When the initial uptake of bis(acetylacetonato)dioxomolybdenum with no inhibitor on Si(100)-(2×1), with one H on each dimer atom versus amorphous Si3N4 with 4.3 NH2 and 4.3 NH per nm² (10 Pa precursor partial pressure) is calculated with transition-state theory on optB88-vdW//r2SCAN+rVV10 (no better than guessing on published processes) (remark: r2SCAN+rVV10 missed its lab check on sticking probabilities; first steps on ideal surfaces, not a film's selectivity; one patch of a glass that a learned potential made; the slab has a lower form; this approach missed its lab check on selectivity; uptake on Si3N4 may be too low), the base-10 logarithm of the ratio of uptake rates on H-passivated Si versus Si₃N₄ at 150 °C is -2.4 and the base-10 logarithm of the ratio of uptake rates on H-passivated Si versus Si₃N₄ at 250 °C is -2.8.